Calculated properties

formula & space group & theory & result \\
\hline
TiV$_5$Ir$_2$ & P$\bar{4}$m2, #115 & r2SCAN meta-GGA & mean Bader basin volume (Ti) 9.5 Å³; mean Bader basin volume (V) 10.8 Å³; mean Bader basin volume (Ir) 23.3 Å³ \\
Sc$_6$Ni$_5$Ag & Cmmm, #65 & r2SCAN meta-GGA & mean Bader basin volume (Sc) 11.1 Å³; mean Bader basin volume (Ni) 21.1 Å³; mean Bader basin volume (Ag) 24.0 Å³ \\
YAuIn2 & Cmcm & r2SCAN meta-GGA & mean Bader basin volume (Y) 17.4 Å³; mean Bader basin volume (Au) 27.1 Å³; mean Bader basin volume (In) 23.5 Å³ \\
Ti$_4$SnBi & C2/m, #12 & r2SCAN meta-GGA & mean Bader basin volume (Ti) 14.7 Å³; mean Bader basin volume (Sn) 26.3 Å³; mean Bader basin volume (Bi) 27.8 Å³ \\
Sc4PdAg2Ga & R-3m & r2SCAN meta-GGA & mean Bader basin volume (Sc) 11.8 Å³; mean Bader basin volume (Pd) 27.8 Å³; mean Bader basin volume (Ag) 26.0 Å³; mean Bader basin volume (Ga) 26.1 Å³ \\
Cu$_8$Sb & I4/mmm, #139 & r2SCAN meta-GGA & mean Bader basin volume (Cu) 11.9 Å³; mean Bader basin volume (Sb) 18.6 Å³ \\
Na$_3$PdCr$_2$Se$_6$ & C2/m, #12 & r2SCAN meta-GGA & mean Bader basin volume (Na) 9.5 Å³; mean Bader basin volume (Pd) 16.4 Å³; mean Bader basin volume (Cr) 10.9 Å³; mean Bader basin volume (Se) 30.8 Å³ \\
La$_3$GeS$_2$ & P$\bar{3}$m1, #164 & r²SCAN+rVV10 & mean Bader basin volume (La) 23.2 Å³; mean Bader basin volume (Ge) 34.6 Å³; mean Bader basin volume (S) 29.7 Å³ \\